Calculated properties

crystal	space group	case	method	remark	result
MgPt2In	I4/mmm	-	OFR2	doubtful: it includes the strain energy of another functional's geometry	formation enthalpy -0.7 eV atom⁻¹
SrNb2O6	Pbam	-	DFT-PBEsol	-	conduction-band effective mass 0.70 m_0
Y2Nb2C3	C2/m	-	DFT-PBEsol	without LO-TO splitting	highest phonon wavenumber at q = 0 (without LO–TO splitting) 625 1/cm
L12 NbRh3	-	(111) facet, 11.1 Å film	DFT (LDA)	-	electronic density of states near the Fermi level (within about 0.2 eV) 0.896 states/eV per atom